crystal & space group & case & method & remark & result \\
\hline
Al2NP & R3m & - & MACE-MPA-0 (machine-learned potential) & without LO-TO splitting & highest zone-center phonon frequency 638 cm⁻¹ \\
(10$\bar{1}$0) trigonal RuCu$_{2}$Al$_{6}$ surface & P$\bar{3}$m1 & thickness t = 7.1 Å & PET-MAD-S 1.6 (machine-learned potential) & - & surface energy 1.6 J/m² \\
trigonal Ti$_{3}$VSi$_{2}$C$_{2}$ & P3m1 & - & r²SCAN & - & density of states within about 0.4 eV of the Fermi level 0.455 states/eV per atom \\
trigonal SnGe$_{6}$Pb & P3m1 & germanium-site indium (site 4 of 6), 1 out of 24 & DFT-LDA & - & substitution energy 0.0 eV \\